{"formula": "pristine am-InGaZnO₄ surface", "case": "F atom (bonded to C; F-C 1.34 Å; one of 3 alike) of intact adsorbed hexafluoroacetylacetone (enol), coverage 0.86 per nm²", "xc": "r2SCAN ΔSCF on r2SCAN+rVV10 geometries", "remark": "not checked against measurements; one small patch, and a learned potential made the glass; at best metastable, as a reacted form is lower; a bond of the surface opens", "F 1s XPS chemical shift from F in the 1.34 Å F–C bond of gas-phase hexafluoroacetylacetone (Hhfac) [eV]": -1.07, "initial-state part of the F 1s shift (relative to F bonded to C in gaseous Hhfac, 1.34 Å from its heavy neighbour) [eV]": -0.28, "final-state (screening) part of the F 1s shift (relative to F bonded to C in gaseous Hhfac, 1.34 Å from its heavy neighbour) [eV]": -0.79}